Simulation summary

Crystal; Space group; System; Theory; Result; experiment
NiCo3Al4; Cmmm; -; PBEsol+DMFT; "largest long-lived d-shell local moment in the paramagnetic state 0.227 Bohr magnetons; largest instantaneous d-shell magnetic moment 1.327 Bohr magnetons; quasiparticle mass enhancement 1.407"; -
ZnO; R3m; neutral oxygen monovacancy (site 1 of 3), 24-site supercell; BEEF-vdW; "calculated max. energy gap near EF 1.582 eV; calculated energy gap between occupied and unoccupied states 1.582 eV"; undoped ZnO (P63mc): band gap 3.37 eV (300 K)